Computed values

trigonal RbHo(SO4)2 in P-3, trigonal by DFT-r2SCAN => mean electron effective mass 0.61 electron masses
orthorhombic CaAgGa in Imm2, orthorhombic by DFT-r2SCAN => field gradient Vzz (Ag) 9.86 ×10²¹ V/m², field gradient's asymmetry (Ag) 0.31, field gradient Vzz (Ga) 1.68 ×10²¹ V/m², field gradient's asymmetry (Ga) 0.76, quadrupole coupling size (Ga) 6.96 MHz, highest NQR line (Ga) 3.80 MHz
Ti3Ni4As4 in Pm by DFT-r2SCAN => shear modulus 75.0 GPa, Young's modulus 193 GPa, Poisson ratio 0.29, density 7.07 g/cm³, hydrostatic bulk modulus 151 GPa, universal anisotropy index 0.09
ottemannite ditin trisulfide by r2SCAN+rVV10 shifted to the HSE06 gap => calculated onset above band gap 0.15 eV, onset of direct absorption at 10 per μm 2.52 eV, direct absorption at 589 nm 2.5 per μm, efficiency of an ideal solar cell 0.5 μm thick by direct absorption 25.3 %
orthorhombic SrIn in Cmcm, orthorhombic by DFT-r2SCAN => volume 35.4 Å³ per atom
monoclinic KH2At in P21/m, monoclinic by r2SCAN with spin–orbit coupling => valence spin splitting 0.00 meV, valence spin splitting coefficient α 0.00 eV Å, conduction spin splitting 0.00 meV, conduction spin splitting coefficient α 0.00 eV Å
MgHg3Te4 in I-42m by r2SCAN shifted to the HSE06 gap with spin–orbit coupling => refractive index at 589 nm (across c) 3.70, refractive index at 589 nm (along c) 3.68
Hf3Ga3Al2 in Cmcm by DFT-r2SCAN => resistivity times mean free path along worst axis 36.4 ×10⁻¹⁶ Ω m²
orthorhombic Sc5MnRh6 in Immm, orthorhombic by DFT-r2SCAN => volume 16.1 Å³ per atom
hexagonal Sc3PdGa5 in P-62m, hexagonal by DFT-r2SCAN => volume 17.4 Å³ per atom
orthorhombic YInTe2 in Amm2, orthorhombic by r2SCAN+rVV10 => energy above hull 38 meV/atom, cohesive energy 4.12 eV/atom, density 6.68 g/cm³, formation energy with spin-orbit coupling -1.118 eV/atom
tetragonal AgBiPdF6 in P42nm, tetragonal by DFT-r2SCAN => mean Bader basin volume (Ag) 20.1 Å³, mean Bader basin volume (Bi) 18.1 Å³, mean Bader basin volume (Pd) 15.5 Å³, mean Bader basin volume (F) 15.8 Å³
hexagonal MnRuGe in P-62m, hexagonal by DFT-r2SCAN => plasma frequency 2.96 eV, rms Fermi velocity 3.82 ×10⁵ m/s, resistivity times mean free path 24.0 ×10⁻¹⁶ Ω m², lowest plasma frequency 2.29 eV, highest plasma frequency 3.98 eV, resistivity times mean free path along best axis 14.7 ×10⁻¹⁶ Ω m²
Fr2RbEuCl6 in R-3m by r2SCAN+rVV10 => electron density of states mass 5.4 m_e, effective density of conduction states at 300 K 3.2e+20 per cm³, distance to the next conduction band of its spin 4.49 eV, distance to the conduction bottom of the other spin 3.97 eV, hole mass 5.1 m_e, hole density of states mass 4.6 m_e
KMnNpTe3 in P21/m by r2SCAN+rVV10 => field gradient Vzz (K) 0.72 ×10²¹ V/m², field gradient's asymmetry (K) 0.36, quadrupole coupling size (K) 1.04 MHz, highest NQR line (K) 0.534 MHz, field gradient Vzz (Mn) -1.77 ×10²¹ V/m², field gradient's asymmetry (Mn) 0.46
orthorhombic Ca2YPt in Amm2, orthorhombic by DFT-r2SCAN => states at the Fermi level 0.64 per eV per atom
Ac2NiCoO6 in R-3 by r2SCAN+U => other spins edge below the valence band top 0.38 eV, other spins edge above the conduction band bottom 1.45 eV
monoclinic La4BiTe2S in P2/m, monoclinic by r2SCAN+rVV10 => mean interband ε2 from 800 to 2500 nm 15
monoclinic Na4Co3PaO8 in C2/m, monoclinic by r2SCAN+U shifted to the HSE06 gap => refractive index at long wavelengths 2.00, electronic permittivity 4.01, refractive index at 589 nm 2.15, birefringence at long wavelengths 0.302, birefringence at 589 nm 0.548, onset of direct absorption at 1 per μm 2.31 eV
wurtz-stannite Ag2MnSnS4 by DFT-r2SCAN => mean Bader charge (Ag) 0.44 e, mean Bader charge (Mn) 1.23 e, mean Bader charge (Sn) 1.59 e, mean Bader charge (S) -0.93 e
triclinic Pd2AsO4 in P-1, triclinic by DFT-HSE06 => calculated band gap 0.00 eV
monoclinic K2CeI2Cl4 in C2/m, monoclinic by DFT-HSE06 => calculated band gap 2.20 eV
tetragonal RbK2CdBr5 in I4/mcm, tetragonal by DFT-HSE06 => calculated band gap 3.99 eV
AcCuOS in P4/nmm by DFT-r2SCAN => hydrostatic bulk modulus 83.8 GPa